Simulation summary

Task: estimate the LAK on r2SCAN geometries result for an In atom (with a share of the trapped electrons; neighbours O at 2.08, 2.15 and 2.16 Å; nearest metal Zn at 2.74 Å; 1.78 Å from the defect) at an O vacancy holding one H (charge -1; as H on metal; the missing O was bonded to 1 In and 2 Ga; nearest metals Zn at 1.7 Å, In at 1.8 Å, In at 2.3 Å, In at 2.4 Å and Ga at 3.5 Å) in amorphous In-Ga-Zn oxide (In:Ga:Zn = 4:1:1) (remark: such values missed their lab check, which had only other elements; a learned potential made the glass; metals trap two of the electrons, and in HSE06 such forms are almost never as stable as charge +1).
Answer: ¹¹⁵In quadrupolar coupling constant C_Q -314 MHz and electric-field-gradient (EFG) asymmetry η 0.51

Q: What does r²SCAN give for an In atom (bonded to 4 O and 1 H; to 5 O without the defect; 2.07 Å from the defect) at an O vacancy holding two H (charge +2; as one H on metal and a hydroxyl; the missing O was bonded to 1 In, 1 Ga and 1 Zn; nearest metals Ga at 1.8 Å, In at 2.1 Å, Zn at 2.6 Å, Ga at 3.1 Å and Zn at 3.8 Å) in low-density a-InGaZnO<sub>4</sub> model with ρ = 4.75 g·cm⁻³ (remark: such values missed their lab check, which had only other elements; a learned potential made the glass)?
A: The ¹¹⁵In quadrupolar coupling constant C_Q is 177 MHz and the electric-field-gradient (EFG) asymmetry η is 0.17.